Calculated properties

wollastonite-type calcium metagermanate, neutral vacant oxygen site, O-rich | DFT-HSE06 | energy of formation 3.2 eV
G-lanthanum pyrosilicate, neutral vacant oxygen site, O-rich | DFT-r2SCAN | energy of formation 5.4 eV
ilmenite-type NiMnO3 (R-3), neutral vacant oxygen site, O-rich | DFT-r2SCAN | energy of formation 4.0 eV
Tl3InS2 (C2/m), neutral vacant sulfur site, S-rich | r2SCAN+rVV10 | energy of formation 2.0 eV
Li4Cu3Mn3Sn2O16 (Cm), neutral vacant oxygen site, O-rich | DFT-r2SCAN | energy of formation 1.6 eV
Pt9Ga3B4 (P-62c), neutral vacant gallium site, Ga-rich | DFT-r2SCAN | energy of formation 1.7 eV
AgZn2BO4 (I-42m), neutral vacant oxygen site, O-rich | DFT-HSE06 | energy of formation 3.5 eV
AgCd2AlO4 (I-42m), neutral vacant oxygen site, O-rich | DFT-r2SCAN | energy of formation 3.3 eV
ilmenite-type MnSnO3 (R-3), neutral O vacancy, O-rich | DFT-r2SCAN | energy of formation 4.2 eV
In2SeS2 (I41md), neutral vacant sulfur site, S-rich | DFT-r2SCAN | energy of formation 2.1 eV
La2PdO4 (Cmce), neutral vacant oxygen site, O-rich | DFT-r2SCAN | energy of formation 1.3 eV
HoFe2Ge2 (I4/mmm), neutral vacant iron site, Fe-rich | DFT-r2SCAN | energy of formation 1.0 eV
SbSiTe3 (R-3), neutral vacant silicon site, Si-rich | r2SCAN+rVV10 | energy of formation 0.8 eV
Pb4Bi2Se7 (C2/m), neutral vacant bismuth site, Bi-rich | r2SCAN+rVV10 | energy of formation 1.9 eV
HfNb3C4 (R-3m), neutral vacant carbon site, C-rich | DFT-r2SCAN | energy of formation 0.1 eV
ZrNbN2 (P63/mmc), neutral vacant nitrogen site, N-rich | DFT-r2SCAN | energy of formation 1.9 eV
Mg2Ag5Cd5 (C2/m), neutral vacant magnesium site, Mg-rich | DFT-r2SCAN | energy of formation 1.0 eV
Li6Ni9(PO4)8 (P-1), neutral vacant oxygen site, O-rich | r2SCAN+U | energy of formation 4.9 eV
ordered AgGaTe1.5S0.5 (C2), neutral vacant sulfur site, S-rich | r2SCAN+rVV10 | energy of formation 2.4 eV
ScRuZn2 (I4/mmm), neutral vacant scandium site, Sc-rich | DFT-r2SCAN | energy of formation 3.0 eV
SrLaZnRuO6 (Pc), neutral vacant oxygen site, O-rich | DFT-r2SCAN | energy of formation 3.9 eV
Ag4SnTe5 (I-4), neutral Ag vacancy, Ag-rich | r2SCAN+rVV10 | energy of formation 0.8 eV
MgSb2Te4 (R-3m), neutral vacant antimony site, Sb-rich | r2SCAN+rVV10 | energy of formation 0.8 eV
NiVO4 (C2/m), neutral O vacancy, O-rich | DFT-r2SCAN | energy of formation 0.8 eV